Calculations on CoNi12Li3 [P4/mmm] with PET-OMat-S (machine-learned potential) yield a polycrystalline shear modulus in the Voigt-Reuss-Hill approximation of 68.18 GPa, a Young's modulus (Voigt–Reuss–Hill average) of 177.3 GPa, a C$_{11}$ of 195.0 GPa, a C$_{12}$ of 124.9 GPa, a C$_{13}$ of 126.0 GPa and a C$_{33}$ of 186.8 GPa.
With TPSS, we obtain for C49 ZrSi$_2$ (+2.25% uniaxial strain along [100]) a reflectance R at λ = 589 nm of 54.65 %, a refractive index at 589 nm of 4.378, an absorption index k at 589 nm of 3.113, a refractive index at 193 nm of 1.462 and an absorption index k at 193 nm of 2.973. As measured, unstrained ZrSi2 (Cmcm) has a refractive index of 3.544.
With hybrid DFT (HSE06), we obtain for Zr$_3$Se [Cmcm] (+4.5% uniaxial strain along [010]) a calculated energy gap of 0.00 eV.
With PET-MAD-S 1.6 (machine-learned potential), we obtain for BaLi$_2$AsP [I4mm] an average volume per atom of 20.9 A^3/atom.
Calculations on Ga$_2$InS$_3$ [C2/m] with PBEsol+D3(BJ) yield a calculated minimum direct energy gap of 1.074 eV.
With DFT (PBEsol), we obtain for Ba6Sr5CaMg4 [C2/m] (+2% biaxial strain in the (010) plane) (remark: doubtful) an E$_{strain}$ of 2.212 meV per atom.
Calculations on GaTi$_2$C [R3m] (-2% uniaxial strain along [1-100]) with DFT (PBEsol) yield a near-Fermi-level density of states (DOS, window half-width ≈ 0.2 eV) of 0.332 states/eV per atom, a mean Fermi speed of 4.263 10⁵ m/s, an E$_{strain}$ of 5.102 meV per atom and a tension-positive uniaxial stress of -6.098 GPa.
Calculations on Cd$_3$Mg$_2$S$_3$Se$_2$ [Imm2] (-0.5% uniaxial strain along [001]) with hybrid DFT (HSE06) yield a first-shell Cd bond distance (max.) of 2.642 Å and an average lateral strain of 0.203 %.
Calculations on WVTi$_3$N$_5$ [R3m] with TM (remark: doubtful: it includes the strain energy of another functional's geometry) yield a formation energy of -1.31 eV atom⁻¹.
Calculations on Al$_8$Pt$_4$RhIr [P2/m] with DFT (r2SCAN) yield an average volume per atom of 15.1 A^3/atom.
Calculations on W$_3$VZr$_2$ [P4/mmm] with PBEsol+DMFT yield a max. long-lived d moment (PM state) of 0.213 Bohr magnetons, a max. d-shell μ$_{inst}$ of 1.781 Bohr magnetons and a quasiparticle mass renormalization of 1.046.
With DFT (PBEsol), we obtain for TiHfN$_2$O [I4mm] a bulk modulus of 167 GPa.